DFT results

Within r²SCAN, tetragonal GaCu2Ti2 (P4/mbm) (remark: metallic, and in good metals electrons carry most of the heat) is found to have a bulk-to-shear modulus ratio of 2.42, a longitudinal acoustic velocity of 5.63 km/s, a speed of sound (transverse waves) of 2.91 km/s, an average acoustic velocity of 3.25 km/s, a θD of 397 K and a minimal lattice thermal conductivity (k_min) of 1.1 W m⁻¹ K⁻¹.
orthorhombic Ru3La2 (Cmce) was studied in r²SCAN (remark: metallic, and in good metals electrons carry most of the heat), where its bulk-to-shear modulus ratio equals 3.79, its longitudinal acoustic velocity equals 3.95 km/s, its speed of sound (transverse waves) equals 1.75 km/s, its average acoustic velocity equals 1.97 km/s, its θD equals 210 K and its minimal lattice thermal conductivity (k_min) equals 0.53 W m⁻¹ K⁻¹.
monoclinic C2H4AgN5O5 (Cc) was studied in r2SCAN+rVV10, where its bulk-to-shear modulus ratio equals 2.94, its longitudinal acoustic velocity equals 3.72 km/s, its speed of sound (transverse waves) equals 1.80 km/s, its average acoustic velocity equals 2.02 km/s, its θD equals 283 K and its minimal lattice thermal conductivity (k_min) equals 0.90 W m⁻¹ K⁻¹.
Within r²SCAN, alpha-dirubidium oxalate is found to have a bulk-to-shear modulus ratio of 2.31, a longitudinal acoustic velocity of 3.58 km/s, a speed of sound (transverse waves) of 1.87 km/s, an average acoustic velocity of 2.10 km/s, a θD of 244 K and a minimal lattice thermal conductivity (k_min) of 0.62 W m⁻¹ K⁻¹.
monoclinic C17H18O2 (P21) was studied in r2SCAN+rVV10, where its bulk-to-shear modulus ratio equals 3.56, its longitudinal acoustic velocity equals 3.63 km/s, its speed of sound (transverse waves) equals 1.64 km/s, its average acoustic velocity equals 1.85 km/s, its θD equals 265 K and its minimal lattice thermal conductivity (k_min) equals 0.89 W m⁻¹ K⁻¹.
Within r²SCAN, orthorhombic CdCu2Nd2 (Cmmm) (remark: metallic, and in good metals electrons carry most of the heat) is found to have a bulk-to-shear modulus ratio of 3.40, a longitudinal acoustic velocity of 3.35 km/s, a speed of sound (transverse waves) of 1.54 km/s, an average acoustic velocity of 1.73 km/s, a θD of 182 K and a minimal lattice thermal conductivity (k_min) of 0.44 W m⁻¹ K⁻¹.
Sc2Ag (Pnma) was studied in r²SCAN (remark: metallic, and in good metals electrons carry most of the heat), where its bulk-to-shear modulus ratio equals 2.62, its longitudinal acoustic velocity equals 4.73 km/s, its speed of sound (transverse waves) equals 2.38 km/s, its average acoustic velocity equals 2.67 km/s, its θD equals 285 K and its minimal lattice thermal conductivity (k_min) equals 0.68 W m⁻¹ K⁻¹.
Within r²SCAN, hexagonal Cd3Gd (P63/mmc) (remark: metallic, and in good metals electrons carry most of the heat) is found to have a bulk-to-shear modulus ratio of 3.49, a longitudinal acoustic velocity of 3.12 km/s, a speed of sound (transverse waves) of 1.42 km/s, an average acoustic velocity of 1.60 km/s, a θD of 166 K and a minimal lattice thermal conductivity (k_min) of 0.40 W m⁻¹ K⁻¹.
Within r2SCAN+rVV10, triclinic C26H46O4 (P-1) is found to have a bulk-to-shear modulus ratio of 2.12, a longitudinal acoustic velocity of 4.40 km/s, a speed of sound (transverse waves) of 2.37 km/s, an average acoustic velocity of 2.64 km/s, a θD of 398 K and a minimal lattice thermal conductivity (k_min) of 1.3 W m⁻¹ K⁻¹.
Within r²SCAN, PaO(AsO4) (C2/c) is found to have a bulk-to-shear modulus ratio of 1.45, a longitudinal acoustic velocity of 3.71 km/s, a speed of sound (transverse waves) of 2.22 km/s, an average acoustic velocity of 2.46 km/s, a θD of 286 K and a minimal lattice thermal conductivity (k_min) of 0.69 W m⁻¹ K⁻¹.
Within r²SCAN, triclinic CuSF (P-1) is found to have a bulk-to-shear modulus ratio of 2.58, a longitudinal acoustic velocity of 4.86 km/s, a speed of sound (transverse waves) of 2.45 km/s, an average acoustic velocity of 2.75 km/s, a θD of 339 K and a minimal lattice thermal conductivity (k_min) of 0.93 W m⁻¹ K⁻¹.
orthorhombic Ir2SmB2 (Fddd) was studied in r²SCAN (remark: metallic, and in good metals electrons carry most of the heat), where its bulk-to-shear modulus ratio equals 3.90, its longitudinal acoustic velocity equals 4.72 km/s, its speed of sound (transverse waves) equals 2.06 km/s, its average acoustic velocity equals 2.33 km/s, its θD equals 283 K and its minimal lattice thermal conductivity (k_min) equals 0.82 W m⁻¹ K⁻¹.